First-principles data

glassy InGaZnO4, O atom (bonded to 2 In, 1 Ga and 1 Zn; 2.90 Å from the defect) at interstitial H (charge +1; as a hydroxyl; nearest metals Zn at 2.3 Å, Zn at 2.3 Å, Zn at 2.6 Å, Zn at 2.6 Å and In at 2.8 Å) by r²SCAN (remark: such values missed their lab check; a learned potential made the glass) -> ¹⁷O C_Q -2.12 MHz, ηQ 0.24